Simulation summary

V_O–H complex near the a-Al$_{2}$O$_{3}$/a-InGaZnO$_{4}$ interface, d$_{int}$ = 2.0 Å (in a-Al$_{2}$O$_{3}$, from interface #1) by r2SCAN (remark: one site in one model; the defect moves or rebonds away from this site; a lower structure may be missing; the passivant doesn't stay bonded at the defect; binding against interstitial H probably comes from the glass's unlike sites, not an attraction; includes a wider rearrangement of the stack; its depth differs with its charge; not checked against measurements) -> H binding energy relative to interstitial H 5.2 Å into a-Al$_{2}$O$_{3}$, positive if bound, E$_{F}$ at midgap of a-InGaZnO$_{4}$ 0.36 eV